{"compound": "HfFeCu4", "space_group": "F-43m", "method": "SevenNet-l3i5 (machine-learned potential)", "volume [Å³ per atom]": 13.2}
{"compound": "NiPt2Co3", "space_group": "P3m1, no. 156", "method": "HSE06", "volume [Å³ per atom]": 13.3}
{"compound": "vanadium monoboride", "space_group": "Pnma, no. 62", "system": "at the lattice parameters of MnB", "measured": "unstrained VB (Cmcm): band gap = 0 eV (metallic, no gap)", "method": "TM", "calculated band gap [eV]": 0.00}
{"compound": "Au2YMg", "space_group": "P6_3/mmc, no. 194", "method": "HSE06", "calculated band gap [eV]": 0.00}
{"compound": "ZrPo", "space_group": "P6_3/mmc, no. 194", "method": "PET-MAD-S 1.6 (machine-learned potential)", "shear modulus (Hill average) [GPa]": 37.08, "Young's modulus (Hill average) [GPa]": 96.03, "elastic constant C11 [GPa]": 125.0, "elastic constant C12 [GPa]": 39.50, "elastic constant C13 [GPa]": 63.04, "elastic constant C33 [GPa]": 124.7}
{"compound": "SiN2", "space_group": "Pa-3", "system": "-1.2% biaxial strain in the (001) plane", "method": "PET-OMAD-S+D3(BJ) (machine-learned potential)", "energy relative to the unstrained cell [meV/atom]": 5.865, "mean in-plane stress, positive in tension [GPa]": -11.02}
{"compound": "In4N3P", "space_group": "Cm", "method": "r2SCAN", "formation energy [eV per atom]": -0.04}
{"compound": "LaMg2Ba", "space_group": "Fm-3m, no. 225", "system": "at the lattice parameters of CaMg2La", "method": "PBEsol+SOC", "density of states within about 0.2 eV of the Fermi level [states/eV per atom]": 1.050}
{"compound": "Nb2MoO8", "space_group": "Cmm2", "system": "-3.6% uniaxial strain along [010]", "method": "HSE06", "calculated band gap [eV]": 2.75}
{"compound": "Al5BN5P", "space_group": "Cm, no. 8", "method": "r2SCAN", "remark": "doubtful: the result may have an error that comes from the set-up or the analysis", "mean distance from the Al site to its first shell of neighbours [Å]": 1.940}
{"compound": "Mg2C3", "space_group": "Pnnm", "system": "-2% biaxial strain in the (001) plane", "method": "HSE06", "electron effective mass [electron masses]": 0.44}
{"compound": "Ti4CuNi", "space_group": "P4/mmm", "system": "at 2 GPa", "method": "MACE-MPA-0 (machine-learned potential)", "volume [Å³ per atom]": 14.9}